Calculated properties

Compound  Space group  Case  Theory  Remark  Result
Hf2RuRh  P4/mmm  2 + 2 superlattice  PBEsol  -  ρ 13.89 g/cc; average nearest-neighbor distance ⟨dNN⟩ 2.787 Å; a-axis lattice constant 3.244 Å; lattice parameter c 12.74 Å; Rh–neighbour distance averaged over the 8 closest atoms 2.794 Å; Ru–neighbour distance averaged over the 8 closest atoms 2.791 Å
tetragonal Zn4S2TeSe  I-4, No. 82  1 + 1 superlattice  Stillinger-Weber (force field)  -  incompressibility 82 GPa
ZrSeHI  -  sheet  r2SCAN+D3(BJ)  -  calculated energy gap 2.09 eV
tetragonal MgAt2  I-42d, No. 122  -  r2SCAN+SOC  -  formation energy from the elements -0.80 eV/atom
orthorhombic Ti6NbMoCu4  Pmmm, No. 47  1 + 1 superlattice  PET-OMat-S (machine-learned potential)  -  incompressibility 126 GPa
trigonal Ni2Sn3  P-3m1, No. 164  -  PBEsol+DMFT  -  calculated energy gap 0.00 eV
orthorhombic RbAlS2  Ama2, No. 40  -  PBEsol  -  formation energy from the elements -1.29 eV/atom
tetragonal Ta2Co  I4/mcm, No. 140  -  LDA  doubtful: it includes the strain energy of another functional's geometry  formation energy from the elements -0.28 eV/atom